Computed values

PET-MAD-S 1.6 (machine-learned potential) predicts that the (010) surface plane of Ba4GeBr4 [C2/m, #12] (t_film = 9.5 Å) has a surface energy of 0.42 J/m2.
vdW-DF gives the (100) surface plane of YBO2Se [Cmc21, #36] (t_film = 11.2 Å) (remark: doubtful: it includes the strain energy of another functional's geometry) a surface energy of 0.47 J/m2.
DFT-HSE06 predicts that the (001) surface plane of CaSe2O5 [C2/c, #15] (t_film = 10.7 Å) has a surface energy of 0.20 J/m2.
r2SCAN+SOC predicts that the (100) surface plane of HfTiTa2Ge2 [I4mm, #107] (t_film = 5.7 Å) (remark: doubtful: it includes the strain energy of another functional's geometry) has a surface energy of 2.40 J/m2.
MACE-MPA-0 (machine-learned potential) predicts that the (010) surface plane of WMoIrAg [Pmm2, #25] (t_film = 20.2 Å) has a surface energy of 1.86 J/m2.
DFT-HSE06 predicts that the (010) surface plane of Cu2HgSiS3Se [Cm, #8] (t_film = 11.6 Å) has a surface energy of 0.39 J/m2.
DFT-PBEsol gives the (110) surface plane of MnRhCoGa [F-43m, #216] (t_film = 6.2 Å) a surface energy of 2.22 J/m2.
DFT (LDA) predicts that the (10-10) surface plane of Sc6ZnBi2 [P-62m, #189] (t_film = 6.7 Å) (remark: doubtful: it includes the strain energy of another functional's geometry) has a surface energy of 1.16 J/m2.